Simulation summary

[HSE06 with spin–orbit coupling] half-Heusler VRuSb (F-43m), conduction electrons: Seebeck coefficient at 600 K (doping 1e+18 per cm³) = -734 μV/K, Seebeck coefficient at 600 K (doping 1e+19 per cm³) = -536 μV/K, Seebeck coefficient at 600 K (doping 1e+20 per cm³) = -340 μV/K, Seebeck coefficient at 600 K (doping 1e+21 per cm³) = -164 μV/K